At the GFN1-xTB (tight binding) level, Mo₄S₂Se₅Te (P3m1, trigonal) (remark: doubtful: it relaxed to a cell whose proportions differ from the given one's by over 8%) shows an electron effective mass of 0.81 m_e. At the r2SCAN meta-GGA level, Ag2Al2STe3 (Pc) (P1 order with 42% unlike pairs) shows an electron effective mass of 0.18 m_e. At the WC level, Cd₂ZnSe₂Te (P3m1, trigonal) shows an electron effective mass of 0.06 m_e. At the mTASK level, Al₃B₂P₃As₂ (R3m, rhombohedral) shows an electron effective mass of 0.25 m_e. According to vdW-DF-cx, YLuTa2N4O2 (Fmm2) has an electron effective mass of 0.44 m_e. According to HSE06+D3, C₃H₁₂AlN (R3m, rhombohedral) (P = 3 GPa) has an electron effective mass of 1.67 m_e. At the DFT (PBEsol) level, In2Ti2O7 (C2/m) shows an electron effective mass of 0.82 m_e. According to r2SCAN+rVV10, SnPtS₄ (P3m1, trigonal) has an electron effective mass of 0.53 m_e. At the r2SCAN meta-GGA level, Cd2Zn5Se7 (R3m) shows an electron effective mass of 0.11 m_e. At the TPSS level, Rb₃Cl₂Br (P-3m1, trigonal) shows an electron effective mass of 0.42 m_e. According to rev-vdW-DF2, CdBi₂S₄ (R-3m, rhombohedral) has an electron effective mass of 0.21 m_e. At the r2SCAN+D3(BJ) level, Sr₂SI₂ (R-3m, rhombohedral) shows an electron effective mass of 0.80 m_e. According to DFT (PBEsol), YbYO₄ (Cm, monoclinic) (remark: doubtful) has an electron effective mass of 1.12 m_e. At the r2SCAN+D3(BJ) level, C₃H₇NO₂ (P-1, triclinic) (P = 1 GPa) (remark: doubtful: two programs disagree under rVV10) shows an electron effective mass of 2.58 m_e. At the DFT (PBEsol) level, NaGaCl₃Br (Cc, monoclinic) shows an electron effective mass of 0.62 m_e. According to mBJ, BaSnHf₂O₆ (Pmm2, orthorhombic) has an electron effective mass of 0.89 m_e. At the rVV10 level, C₇H₃F₂N (P2₁/m, monoclinic) (P = 4 GPa) (remark: doubtful) shows an electron effective mass of 1.95 m_e. At the DFT (PBEsol) level, MgBeZn₄S₆ (Cm, monoclinic) (under uniaxial strain of +2% in the [100] direction, other dimensions fixed) shows an electron effective mass of 0.22 m_e. At the SOGGA11 level, Li3VO4 (P2/c) (on the lattice of Li3NbO4) (remark: doubtful) shows an electron effective mass of 4.32 m_e. At the DFT (PBEsol) level, Zn₃STe₂ (P1, triclinic) shows an electron effective mass of 0.09 m_e. At the r2SCAN+D3(BJ) level, alpha-nitrogen (N) (+1.5% shear, axes [001] and [110]) shows an electron effective mass of 1.76 m_e. At the DFT (PBEsol) level, Ti2RuNiBi2 (I-42d) (+1.6% biaxial strain in the (001) plane) (remark: doubtful: the gap is so narrow that the bands may be inverted) shows an electron effective mass of 0.94 m_e. At the r2SCAN meta-GGA level, Ag₂ZnSiO₄ (Pc, monoclinic) (biaxially strained by +0.8% in the (001) plane) shows an electron effective mass of 0.34 m_e. According to BLYP+D3, BaCF (C2/m, monoclinic) (+1.5% shear, axes [100] and [010]) (remark: doubtful) has an electron effective mass of 0.90 m_e. At the HSE06 hybrid DFT level, Ba₂MnS₃ (Pnma, orthorhombic) (remark: not the ground state) shows an electron effective mass of 0.59 m_e. At the r2SCAN+D4 level, C₄H₅N₃O₅ (P-1, triclinic) (biaxially strained by -2.4% in the (001) plane) shows an electron effective mass of 4.80 m_e. According to DFT (PBEsol), Ag4HF3 (Pm-3m) has an electron effective mass of 0.39 m_e. According to HISS, C₆H₈N₁₀O₁₀ (P-1, triclinic) (P = 3 GPa) has an electron effective mass of 3.39 m_e. At the rVV10 level, C₁₆H₁₆N₂S₄ (P-1, triclinic) (remark: doubtful) shows an electron effective mass of 4.83 m_e. According to LAK, sinoite (disilicon dinitride oxide) (+1.2% shear, axes [100] and [010]) has an electron effective mass of 0.48 m_e. At the DFT (PBEsol) level, Cs₄Rb₄ZnHgBi₄ (C2/m, monoclinic) (P = 1.5 GPa) shows an electron effective mass of 0.23 m_e. According to TASK, copper thiophosphate (Cu₃PS₄) (I-42m, tetragonal) has an electron effective mass of 0.65 m_e.